Simulation summary

With HSE06+rVV10 on r²SCAN+rVV10 geometries, we obtain for one Sr adatom on free-standing monolayer 1H-MoS₂ with a 21.8° pentagon-heptagon tilt boundary containing S-S bonds (remark: not checked against measurements) an activation energy for penetration of the sheet from the site where it lands of 4.44 eV.

Calculations on an O atom (bonded to 1 In and 2 Ga; to 2 In and 1 Ga without the defect; 3.18 Å from the defect) at an O vacancy with one H 4.3 Å away (charge +1; as H on metal; the missing O was bonded to 1 In and 2 Ga; the metals nearest to the vacant site are Ga at 1.9 Å, In at 2.0 Å, Ga at 2.3 Å, In at 2.9 Å and Ga at 3.5 Å) in amorphous In-Ga-O with In:Ga = 1:2 with DFT-r2SCAN (remark: such values missed their lab check; a learned potential made the glass) yield a C_Q (e²qQ/h) of ¹⁷O of -4.68 MHz and an EFG asymmetry parameter η of 0.80.

With DFT-HSE06, we obtain for a pair made of a zirconium-for-aluminum substitution and a titanium-for-aluminum substitution in AlN (aluminium nitride) (charge +1, spin 1/2, about Cs symmetry, nucleus: Ti with 4 N at 1.94 to 2.07 Å, part of the defect and with the most spin) (remark: transition-metal guests' couplings missed their lab check; much of the isotropic part may be the PAW potential's error; the orbital term is left out, and may be large) a ⁴⁷Ti hyperfine matrix eigenvalue with the smallest absolute value of 14.7 MHz, a ⁴⁷Ti hyperfine matrix eigenvalue with the second-largest absolute value of 28.2 MHz, a ⁴⁷Ti principal hyperfine coupling constant (largest in magnitude) of 64.3 MHz and a core-polarization (CP) term of the ⁴⁷Ti contact hyperfine interaction of 50.3 MHz.

Calculations on thermal ALD of TiSi₂ films on a (021)-oriented, Si-terminated C49-TiSi₂ substrate (axes a < c < b) by successive exposures to Ti(C₆H₆)₂ and SiH₂I₂ (doses: 10 Pa for 2 s then 100 Pa for 10 s, with 5 s purges) with a mean-field microkinetic model on rev-vdW-DF2 (worse than guessing on published processes) (remark: this model missed its lab check; growth from the precursor alone may be false; the model has no sink for the precursor's carbon, so any that stays limits growth; some by-products' volatility is assumed; no growth of TiSi2, with solid C favoured; that may be false, as this functional puts deposition too far uphill) yield a net growth per cycle (GPC) of Si at 400 °C of 0.0051 atoms/nm² and a net growth per cycle (GPC) of Ti at 400 °C of 0.00 atoms/nm².

Calculations on C2/m β-Ga₂O₃ with 1.67% Pb substitution on the Ga sublattice (6.3×10²⁰ dopants/cm³) (neutral dopant in a periodic supercell, site coordinated by 6 O, undoped r2SCAN lattice parameters, C_s site symmetry, without SOC) with DFT-r2SCAN (remark: not checked against measurements; another form is close in energy, and other methods may prefer it) yield a conduction-band velocity normalised to the undoped value, after correction for supercell folding, at the energy to which one electron per dopant would fill the band of 0.93, a spectral weight of the unfolded conduction band at the hypothetical E_F for n = N_dopant of 83 %, a relative Pb weight in conduction-band states at the one-electron-per-dopant filling level of 3.2 % and a replaced-atom character of the undoped conduction band at the energy corresponding to a filling of one electron per dopant of 0.9 %.

Calculations on the reaction NiCp2* → Ni(Cp)* + (Cp)* on Ni/Si-terminated NiSi(111) precovered with 2.6 H per nm² (1.54 nm² cell) with optB88-vdW//rev-vdW-DF2 (remark: the same calculation in rev-vdW-DF2 missed its lab check on clean surfaces' barriers; DFT didn't follow the whole path; the clean surface's value is doubtful) yield a TS energy shift, covered minus clean surface, gas-referenced of 0.49 eV.

With DFT-r2SCAN, we obtain for a vacancy of O next to interstitial H in hexagonal La2O3 (P-3m1) (charge +1, at a 6-fold site of O, D3d symmetry, local vibrational mode: the 2nd highest of 2, 2-fold degenerate) (remark: the H fills the vacancy) a proportion of the vibrational mode's kinetic energy localised on the hydrogen of the defect of 0.88.

With DFT-PBEsol, we obtain for the band of the Si-C stretch of CH3 bonded to Si (one mode per cell) at the reacting site after the step SiH3CH3(g) → SiH2CH3* + H* (at the two atoms of one dimer (bare Si and bare Ge)) on clean, 2×1-reconstructed (001) face of silicon (in-plane cell area of 2.4 nm²) (remark: not checked against measurements; the product may have lower forms) an out-of-plane IR intensity per cell of 10 km/mol.

Calculations on an oxygen-for-carbon substitution in zinc-blende carborundum (total magnetic moment 0 μB for q = +2 and 1 μB for q = +1) with DD-r²SCAN (remark: such values missed their lab check) yield a relaxation energy in charge state +2, from the equilibrium geometry of charge state +1 of 0.12 eV, a Huang–Rhys S of the final charge state +2 after a vertical transition at the geometry of charge state +1 of 1.1, an effective mode energy in charge state +2, one-dimensional +2/+1 configuration coordinate of 83 meV, a relaxation energy in charge state +1, from the equilibrium geometry of charge state +2 of 0.12 eV, a Huang–Rhys S of the final charge state +1 after a vertical transition at the geometry of charge state +2 of 1.1 and an effective mode energy in charge state +1, one-dimensional +2/+1 configuration coordinate of 81 meV.

Calculations on Zn₂SnO₄ (P₄₁₂₂) with 25% of the Sn sites occupied by Sb (3.1×10²¹ cm⁻³) (periodic dopants in the neutral charge state, lattice vectors of the r2SCAN-relaxed undoped host, spin-orbit effects omitted) with DFT-r2SCAN (remark: not checked against measurements) yield a shift of the lowest VBM sublevel (doped − undoped) of -0.281 eV, a SW of the lowest VBM sublevel of 21 %, a doping-induced shift of the second-lowest sublevel of the split valence band edge of -0.063 eV, a spectral weight carried by the second-lowest component of the split valence band maximum of 50 %, a shift upon doping of the third-lowest split VB-edge level of 0.022 eV and a percentage spectral weight of the third-lowest split VBM level of 27 %.

With RPBE//rev-vdW-DF2, we obtain for WO2 adsorbed on Si-terminated tetragonal WSi2(112) precovered with 12.1 O per nm² (1.24 nm² cell) (remark: the same calculation in rev-vdW-DF2 missed its lab check on clean surfaces; the surface itself rearranges; the layer rearranges into a higher form than its reference, and a lower one may exist; an adsorbed state may be short-lived; may include a further rebuilding of the surface; the clean surface was searched harder than the layer) a change in E_ads with respect to the pristine surface (positive = less strongly bound) of 1.24 eV.

With PBE0-D3(BJ)/SMD//B3LYP-D4, we obtain for wet-chemical oxidation of the Ge-Ge bond in the germanium model cluster Ge(GeH₃)₂(OH)-GeH₃ by aqueous peracetic acid containing HF (3 additional explicit water molecules, 1 M preassociated etchant, stepwise oxidation) (remark: this method missed its lab check; no saddle was found, so a constrained structure stands in for it) a ΔG at 25 °C from the separated reactants to the first transition state (Ge–O bond formation with hydrogen transfer) of 52.8 kJ/mol.

Calculations on an In atom (neighbours O at 2.11, 2.15, 2.15 and 2.27 Å; H at 1.83 Å; nearest metal Zn at 3.12 Å; 1.83 Å from the defect) at an O vacancy holding one H (charge +1; as H on metal; the missing O was bonded to 3 In; nearest metals In at 2.0 Å, In at 2.3 Å, In at 2.3 Å, Zn at 3.0 Å and In at 3.4 Å) in amorphous In-Zn-O with In:Zn = 5:1 with r²SCAN ΔSCF (remark: not checked against measurements; a learned potential made the glass; without the cell's charged background, about 0.2 eV higher per unit of positive charge) yield an In 3d core-level binding energy shift relative to the In average in the defect-free film of 0.35 eV.

Calculations on Ba,Ta-codoped polar orthorhombic ZrO₂ (Pca2₁) with 3.12% Ba and 6.25% Ta on the cation sites (fully relaxed at zero stress, one Zr₂₉Ta₂BaO₆₄ special quasirandom structure, uniform switching path that exchanges the polar and spacer layers) with DFT (LDA) (remark: the same calculation in r2SCAN+rVV10 missed its lab check; real films switch at far lower fields) yield an intrinsic coercive field from max. dE/dP along the path, forward switching of 9.9 MV/cm and a backward intrinsic coercive field (maximum-slope estimate from the switching path) of 10.1 MV/cm.

With LAK on r²SCAN geometries, we obtain for an H atom (neighbours Ga at 1.54 Å (which has 3 O); nearest O at 2.68 and 2.71 Å) at an O vacancy holding one H (charge -1; as H on metal; the missing O was bonded to 1 Ga and 3 Zn; nearest metals Zn at 1.8 Å, Zn at 1.9 Å, Zn at 1.9 Å, Ga at 2.3 Å and Zn at 3.2 Å) in amorphous Ga-Zn-O with Ga:Zn = 1:2 (remark: such values missed their lab check, which had only other elements; a learned potential made the glass; metals trap two of the electrons, and in HSE06 such forms are almost never as stable as charge +1) a ²H C_Q of 0.083 MHz and an EFG asymmetry parameter η of 0.04.

With DFT-HSE06, we obtain for a pair made of a zirconium-for-gallium substitution and a zinc-for-gallium substitution in β-gallia (charge +1, spin 1/2, on the Ga site with 4 O at a mean 1.84 Å and the Ga site with 6 O at a mean 2.00 Å, about C1 symmetry, nucleus: Ga with 4 O at 1.83 to 1.88 Å, 3.25 Å from the atom with the most spin) a ⁶⁹Ga nuclear quadrupole coupling eQV_zz/h of 20.6 MHz, an EFG asymmetry parameter η of 0.77, a spin density integrated over the atom's Voronoi cell of -0.003 electrons, a s-projected spin magnetization within the atom's PAW sphere of -0.002 electrons, a spin-up minus spin-down p occupation in the atom's PAW sphere of -0.003 electrons and an atomic d spin population ρ_d (PAW sphere) of 0.001 electrons.